DFT results

transition-state theory on r2SCAN+rVV10 predicts that the reaction O-Si(SiCl3)Cl2* + H2O → O-Si(SiCl3)Cl(OH)* + HCl (co-reactant's ligand exchange; following O-H* + Si2Cl6 → O-Si(SiCl3)Cl2* + HCl; the grafted Si is bonded to one O of the surface; SiCl3 = trichlorosilyl) on amorphous SiO2 with 4.1 OH per nm² (1.45 nm² cell) (remark: this method missed its lab check on barriers; a higher saddle may lie on the way; one patch of a glass that a learned potential made) has a log rate (base 10, s⁻¹ per free site) with the gas at 1 Torr as the initial state, at 100 °C of 0.5, a log rate (base 10, s⁻¹ per free site) with the gas at 1 Torr as the initial state, at 200 °C of 0.6, a log rate (base 10, s⁻¹ per free site) with the gas at 1 Torr as the initial state, at 300 °C of 0.6, a log rate (base 10, s⁻¹ per free site) with the gas at 1 Torr as the initial state, at 400 °C of 0.7, a lg(k/s⁻¹), adsorbed state → TS, at 100 °C of 4.5 and a lg(k/s⁻¹), adsorbed state → TS, at 200 °C of 5.9.
transition-state theory on RPBE//r2SCAN+rVV10 predicts that the reaction Si2H6(g) → SiH3* + SiH3* (dissociative adsorption) at the two atoms of the upper terrace's last dimer (bare Si and bare Si) on otherwise hydrogen-terminated Si(001) 2x1 surface with rebonded SB-type steps (4.73 nm² cell) (remark: r2SCAN+rVV10 missed its lab check on barriers) has a log rate (base 10, s⁻¹ per free site) with the gas at 1 Torr as the initial state, at 400 °C of -3.6, a log rate (base 10, s⁻¹ per free site) with the gas at 1 Torr as the initial state, at 600 °C of -2.4, a log rate (base 10, s⁻¹ per free site) with the gas at 1 Torr as the initial state, at 800 °C of -1.6 and a log rate (base 10, s⁻¹ per free site) with the gas at 1 Torr as the initial state, at 1000 °C of -1.0.
transition-state theory on ωB97M-V//r2SCAN+rVV10 with a CCSD(T) cluster correction gives the reaction Si2H6(g) + H* → Si2H5* + H2(g) (exchange with a surface group; the molecule's Si atom gives one of its own H atoms to the leaving group, and takes the surface's) at a surface Ge atom next to Ge on H-covered Si(001)-2×1 (2.36 nm² cell) (remark: not checked against measurements) a log rate (base 10, s⁻¹ per free site) with the gas at 1 Torr as the initial state, at 400 °C of -10.9, a log rate (base 10, s⁻¹ per free site) with the gas at 1 Torr as the initial state, at 600 °C of -7.5, a log rate (base 10, s⁻¹ per free site) with the gas at 1 Torr as the initial state, at 800 °C of -5.3, a log rate (base 10, s⁻¹ per free site) with the gas at 1 Torr as the initial state, at 1000 °C of -3.8, a lg(k/s⁻¹), adsorbed state → TS, at 400 °C of -3.7 and a lg(k/s⁻¹), adsorbed state → TS, at 600 °C of 0.4.